perovskite LaPdO₃ by GGA-PBE -> mass per unit volume 7.32 g/cc, ΔE vs. competing phases 49 meV/atom, cohesive energy E_c 5.39 eV/atom, electronic DOS g(E_F) 0.41 per eV per atom
Fe6 Hf1 Sc2 in I4₁/amd by r²SCAN -> mass per unit volume 7.68 g/cc, ΔE vs. competing phases -3 meV/atom, cohesive energy E_c 4.92 eV/atom, electronic DOS g(E_F) 0.21 per eV per atom
Au1 Cs4 K1 Sn4 in I4̄ by r²SCAN -> mass per unit volume 3.25 g/cc, cohesive energy E_c 2.24 eV/atom
Ca2 Fe1 O3 in P3̄m1 by r²SCAN+U -> mass per unit volume 4.11 g/cc, ΔE vs. competing phases 39 meV/atom